Cd2Zn5HgS2Te6 [Amm2] | DFT-PBEsol | effective mass of electrons 0.07 m_0
ordered MoS1.5Te0.25Se0.25 [No. 1] | r2SCAN+D3(BJ) | effective mass of electrons 0.70 m_0
CdPSe2S [C2/m] | DFT (LDA) | effective mass of electrons 0.21 m_0
PtS2 (platinum disulphide) [No. 166], nanosheet, N = 3 layers | rev-vdW-DF2 (remark: doubtful) | effective mass of electrons 0.36 m_0
Zr2TiS4Se2 [Cm] | r2SCAN-L (remark: doubtful) | effective mass of electrons 0.81 m_0
orthorhombic SiP2 [Pnma] | DFT (LDA) | effective mass of electrons 0.33 m_0
InPbClI2 [Cmcm], sheet, 3 layers | SOGGA | effective mass of electrons 0.44 m_0
PbSn3Se4 [No. 6] | GLLB-SC | effective mass of electrons 0.22 m_0